With r2SCAN, we obtain for GdCu₅In (space group Pnma, orthorhombic) a volumetric mass density of 9.12 g/cm^3, a signed distance to the hull of all other phases (positive above) of 7 meV atom⁻¹, a crystal binding energy relative to isolated atoms of 3.93 eV atom⁻¹ and a density of states at the Fermi level of 0.51 per eV per atom. With r2SCAN+rVV10, we obtain for Sc₂TiPt₃ (space group Immm, orthorhombic) a volumetric mass density of 11.52 g/cm^3, a signed distance to the hull of all other phases (positive above) of -7 meV atom⁻¹, a crystal binding energy relative to isolated atoms of 6.49 eV atom⁻¹ and a density of states at the Fermi level of 0.44 per eV per atom. Calculations on ordered Hg₀.₂Cd₀.₈Te (space group I4̄m2, tetragonal) with r2SCAN+rVV10 yield a volumetric mass density of 6.18 g/cm^3, a signed distance to the hull of all other phases (positive above) of 2 meV atom⁻¹ and a crystal binding energy relative to isolated atoms of 2.30 eV atom⁻¹. Calculations on Ti3C2N (space group Immm) with r2SCAN yield a volumetric mass density of 5.06 g/cm^3, a signed distance to the hull of all other phases (positive above) of -4 meV atom⁻¹ and a density of states at the Fermi level of 0.25 per eV per atom.